compound, space group, system, method, volume per atom [Å^3/atom]
AsSe2, P2_1, -, r²SCAN+D3(BJ), 25.7
Al7As2Sb5, R3m, -2% uniaxial strain along [11-20], DFT-PBEsol, 27.0
Ca6SnO8, Fm-3m, -, PET-OMAD-S (machine-learned potential), 14.2
Sn7Ge6Pb3, Pm, -, DFT (r2SCAN), 31.5
Ti5WGa2, I4/mmm, -, DFT (r2SCAN), 16.0
Na3In3Se2S4, C2/m, -, SOGGA11, 23.2
Ru2RhAl3, Cmmm, -, OFR2, 13.1
Ba4Pt, P2/m, -, hybrid DFT (HSE06), 55.6
AcAgOSe, P4/nmm, +1% biaxial strain in the (110) plane, MACE-MPA-0+D3(BJ) (machine-learned potential), 20.2
AgBSe2, Cc, at 2 GPa, hybrid DFT (HSE06), 21.8
HfThCl8, I-4m2, -, r²SCAN+SOC, 25.2
BiScF6, R-3, -, hybrid DFT (HSE06), 19.7
InAl4N3As2, I-4m2, -, MS1, 15.2
Mg3SSeTe, Cm, -, DFT-PBEsol, 27.0
Mg2ZnTe3, P-3m1, -, SCAN+rVV10, 25.1
HfTiNbC3, I4mm, -, DFT-PBEsol, 11.1